DD-RSH-CAM run on alpha-quartz GeO2 (space group P3121), Sn on Ge's site finished: r_min(Sn–O), charge state q = +2 = 1.84 Å, magnitude of the Sn displacement from its lattice site for defect charge +2 = 1.15 Å, r_min(Sn–O), charge state q = +1 = 1.87 Å, magnitude of the Sn displacement from its lattice site for defect charge +1 = 0.37 Å, r_min(Sn–O), charge state q = 0 = 1.89 Å, magnitude of the Sn displacement from its lattice site for defect charge 0 = 0.06 Å
DFT-r2SCAN run on Pb2ZrTiO6 (space group R3m), tin on the titanium site finished: r_min(Sn–O), charge state q = +1 = 2.03 Å, magnitude of the Sn displacement from its lattice site for defect charge +1 = 0.10 Å, r_min(Sn–O), charge state q = 0 = 2.02 Å, magnitude of the Sn displacement from its lattice site for defect charge 0 = 0.08 Å